Crystal; Space group; Case; Functional; Result
YAg2Cd; Fm-3m; on the lattice of MgAg2Cd; LDA; "density of states within about 0.2 eV of the Fermi level 0.583 states/eV per atom; mean Fermi velocity 5.414 10⁵ m/s"
Al4N3As; R3m; -; PBEsol; density of states within about 0.2 eV of the Fermi level 0.111 states/eV per atom